Simulation summary

With r2SCAN-D4//ωB97X-D3(BJ), we obtain for the gas-phase dissociative ionization e⁻ + Mg(NHMe)(NEtMe) → Mg(NEtMe)⁺ (rearranged) + NHMe + 2 e⁻ (remark: not checked against measurements) a thermochemical threshold energy at 0 K of 9.57 eV.
With r2SCAN-D4//ωB97X-D3(BJ), we obtain for the gas-phase ion-pair formation e⁻ + LaEt2(NH2) → LaEt2⁺ + NH2⁻ + e⁻ (remark: not checked against measurements) a thermochemical threshold energy at 0 K of 7.97 eV.
With B2GP-PLYP-D3(BJ)//ωB97X-D3(BJ), we obtain for the gas-phase dissociative ionization e⁻ + WO2(OtBu)2 → WO2(OtBu) + OtBu⁺ (rearranged) + 2 e⁻ (remark: not checked against measurements) a thermochemical threshold energy at 0 K of 10.84 eV.
Calculations on the gas-phase dissociative ionization e⁻ + AlMe2(CH2tBu) → AlMe(CH2tBu)⁺ + CH3 + 2 e⁻ with CCSD(T)//ωB97X-D3(BJ) (remark: not checked against measurements) yield a thermochemical threshold energy at 0 K of 9.31 eV.